Simulation summary

DFT-r2SCAN run on Cu [Fm-3m, #225], interstitial H paired with interstitial O, 108-atom host supercell (remark: not checked against measurements) finished: binding energy of the lowest-energy configuration found (positive = attractive) = 0.043 eV